DFT results

r²SCAN run on LaPt4AuGa2 (R-3m) finished: crystal density = 14.02 g/cm³, avg. NN distance rNN = 2.659 Å, cell parameter a = 4.256 Å, unit cell dimension c = 28.44 Å, average Au-site bond length (8 nearest neighbors) = 2.794 Å
r²SCAN run on AuSn2Sb3 (Cc) finished: crystal density = 6.545 g/cm³, avg. NN distance rNN = 2.729 Å, cell parameter a = 7.919 Å, cell parameter along the b axis = 13.75 Å, unit cell dimension c = 7.911 Å, ∠(a, c) of the conventional cell = 109.5 deg